Simulation summary

DFT (PBE) gives Ba₂O₉Sn₃Sr (#65) a conduction-band effective mass of 0.15 m0. PBE+D3(BJ) gives InS (P63/mmc) (on the lattice of InSe) a conduction-band effective mass of 0.14 m0. When unstrained InS (orthorhombic, Pnnm) is measured, the electron mass is 0.4 m_e. GFN1-xTB (tight binding) predicts that B₇InN₈ (#35) (8 GPa) has a conduction-band effective mass of 1.00 m0. r2SCAN meta-GGA predicts that boron oxide (#167) (+3% isotropic strain within the (0001) plane) has a conduction-band effective mass of 0.62 m0. DFT (PBEsol) predicts that CdMg₃O₆Zn₂ (#156) (7.5 GPa) has a conduction-band effective mass of 0.32 m0. DFT (PBE) gives Cd2BiTaO6 (R-3) (-2% biaxial strain in the (0001) plane) (remark: doubtful) a conduction-band effective mass of 0.49 m0. DFT-LDA gives AlCNa₃Se (#46) (+2% isotropic strain within the (001) plane) a conduction-band effective mass of 0.16 m0. DFT (PBEsol) predicts that barium indate (#46) has a conduction-band effective mass of 0.25 m0. PW91 gives GeSi2 (P3m1) (+1% uniaxial strain along [0001]) a conduction-band effective mass of 0.28 m0. DFT (PBEsol) gives Al₂As₃Ga₄P₃ (#1) (remark: doubtful) a conduction-band effective mass of 0.35 m0. PBE+D3(BJ)+SOC gives rubidium bromide (#225) (lattice fixed to that of KBr) a conduction-band effective mass of 0.36 m0. DFT (PBE) predicts that lanthanum niobate (#115) (12 GPa) (remark: doubtful) has a conduction-band effective mass of 0.81 m0.